At the vdW-DF2 level, orthorhombic Dy₄GaS₉Sb (space group #41) shows a ΔE_f of -1.67 eV/atom.
According to PBE+D3, tetragonal CeCu₂Si₂ (space group #139) has a shear modulus (isotropic average) of 82.7 GPa, an aggregate Young's modulus of 204 GPa, a Poisson's ratio (polycrystalline average) of 0.235, an elastic modulus C11 of 230 GPa, an elastic modulus C12 of 58.2 GPa and an elastic modulus C13 of 92.3 GPa.